Calculated properties

According to r2SCAN+rVV10, the ligand transfer Cl* + BBr3 → Br* + BClBr2, which hands Br to a top Hf atom (originally bonded to 4 O and 3 Cl) on Cl-terminated (1̄11) surface of monoclinic HfO₂ with 9.2 Cl atoms per nm² (1.31 nm² cell) (remark: a far lower form of the product probably exists; includes the strain of a crowded layer) has an equilibrium length of the newly formed Br-Hf bond in the optimized product structure of 2.69 Å.